Simulation summary

LDA gives Hf2SiGe (space group Pmmm) an enthalpy of formation of -0.54 eV atom⁻¹. vdW-DF predicts that In2PAs (space group Cm) (remark: doubtful: it includes the strain energy of another functional's geometry) has an enthalpy of formation of -0.24 eV atom⁻¹. PBEsol gives AgIn2 (space group P-3m1) an enthalpy of formation of 0.00 eV atom⁻¹. PBE gives a 2D sheet of ZrNbSe2Te2 an enthalpy of formation of -0.85 eV atom⁻¹. SevenNet-l3i5+D3(BJ) (machine-learned potential) predicts that In5P4As (space group R3m) has an enthalpy of formation of -0.17 eV atom⁻¹. PBEsol predicts that ZrTiCo2Bi2 (space group P-4m2) has an enthalpy of formation of -0.42 eV atom⁻¹. SCAN predicts that V3PdCu3Zn (space group P4mm) (remark: doubtful: it includes the strain energy of another functional's geometry) has an enthalpy of formation of -0.07 eV atom⁻¹. LDA predicts that GaSb (space group P-6m2) has an enthalpy of formation of 0.15 eV atom⁻¹. In the lab, GaSb (F-43m) shows a formation enthalpy of -9.9 kcal/mol, or -0.215 eV/atom (298 K).